DFT results

r2SCAN predicts that orthorhombic GaAl2 (Cmcm) has an average DOS within approximately ±0.2 eV of the Fermi level of 0.370 states/eV per atom.
PBE predicts that Al (I41/amd) has an average DOS within approximately ±0.2 eV of the Fermi level of 0.491 states/eV per atom and an avg. Fermi velocity vF of 13.80 10⁵ m/s.
PBEsol gives orthorhombic RuB2 (-2.4% strain along [100], no Poisson relaxation) an average DOS within approximately ±0.2 eV of the Fermi level of 0.197 states/eV per atom, a ΔE vs. the undeformed cell of 7.880 meV atom⁻¹ and a σ_uniaxial (tensile > 0) of -12.49 GPa.
PBE gives TiMoN (I41md) (-2.4% uniaxial strain along [100]) an average DOS within approximately ±0.2 eV of the Fermi level of 0.796 states/eV per atom, a ΔE vs. the undeformed cell of 4.964 meV atom⁻¹ and a σ_uniaxial (tensile > 0) of -5.718 GPa.